crystal & symmetry & case & method & remark & result \\
\hline
ScAl & Pm$\bar{3}$m, cubic & Pt in solid solution, rich limits from the elemental reference phases or the onset of spontaneous vacancy formation, neglecting secondary compound phases & optB86b-vdW on r2SCAN geometries & the same calculation in r2SCAN missed its lab check; may not be converged with the cell's size; this route is in doubt & equilibrium activation energy for diffusion by the Sc vacancy mechanism, relative to its most stable site (Sc-rich limit) 3.62 eV; activation energy for Sc-vacancy-mediated diffusion at equilibrium under Al-rich conditions, referenced to the most stable site 1.09 eV \\
extra Sc atom in fluorosilicate glass (SiOF) with 7% F & - & +1 charge state, Fermi level at the middle of the gap, averaged over supercells using the most stable site in each & HSE06 on r2SCAN geometries & not checked against measurements; the glass is a bond-switching model & dissolution energy with respect to a free Sc atom -4.63 eV \\
amorphous In-Ga oxide (In:Ga = 3:1) & - & O atom (neighbours In at 2.11 Å (which has 6 O), In at 2.11 Å (6 O), In at 2.18 Å (6 O), In at 2.50 Å (5 O); 2.36 Å from the defect) at interstitial H (charge -1; as H on metal; nearest metals In at 1.8 Å, In at 2.3 Å, Ga at 2.4 Å, Ga at 2.6 Å and Ga at 2.9 Å) & r2SCAN meta-GGA & such values missed their lab check; a learned potential made the glass; it may ionize in a larger cell; usually not the lowest form at this charge & C_Q(¹⁷O) 3.51 MHz; quadrupolar asymmetry 0.89 \\
wurtzite AlN with Sr on 8.33% of the cation sites and Zr on 8.33% of the cation sites & - & stress-free, one quasi-random Al40Sr4Zr4N48 cell & HSE06 on r2SCAN+rVV10 geometries & this method missed its lab check & computed E$_{g}$ (counting any defect levels) 3.30 eV \\